Calculated properties

crystal, system, functional, remark, initial-state Zn 1s binding-energy shift (relative to its element's mean in the defect-free film) [eV], initial-state Zn 1s binding-energy shift (relative to the same atom without the defect) [eV]
amorphous InGaZnO4 (cooled at 3 K/ps), "Zn atom (neighbours O at 1.91, 1.99, 2.09 and 2.26 Å; H at 1.81 Å; nearest metal Zn at 2.81 Å; 1.81 Å from the defect) at an O vacancy holding one H (charge +1; as H on metal; the missing O was bonded to 2 In, 1 Ga and 1 Zn; nearest metals In at 2.1 Å, Zn at 2.2 Å, Ga at 2.2 Å, In at 2.8 Å and Ga at 3.3 Å)", r2SCAN, "not checked against measurements; a learned potential made the glass; includes a lasting rearrangement of the glass; without the cell's charged background, about 0.2 eV higher per unit of positive charge; with the core hole its sign may differ", 0.14, 0.05